Calculated properties

The (0001) facet of GaGeTi₆ (#187) (sites: 1) was studied in RPA, on RPBE's structures, where its E_ads(F) from the RPA equals -2.84 eV. Within the study of adsorption in the RPA (on RPBE's orbitals and r2SCAN's structures), the (201) surface of SrCa2CdO4 (Cmmm) (sites: 1) is found to have an E_ads(F) from the RPA of 0.84 eV. Within RPA, on RPBE's structures, the (111) surface of Ti6Ni16Si7 (Fm-3m) (sites: 1) is found to have an E_ads(F) from the RPA of -2.70 eV.